DFT results

Task: estimate the hybrid DFT (HSE06) result for N on O's site next to P on Si's site in α-quartz SiO2 in P3221 (charge +1, spin 1/2, about C1 symmetry, nucleus: O with 1 P at 1.53 Å and 1 Si at 1.68 Å, 2.53 Å from the atom with the most spin).
Answer: ¹⁷O Fermi contact term -3.41 MHz, ¹⁷O dipolar hyperfine coupling T (A∥ = a$_{iso}$ + 2T) -7.02 MHz, ¹⁷O quadrupole coupling constant -7.22 MHz, quadrupole asymmetry parameter 0.11, local spin population from Voronoi analysis 0.035 electrons and l = 0 projected spin population in the atom's PAW sphere 0.001 electrons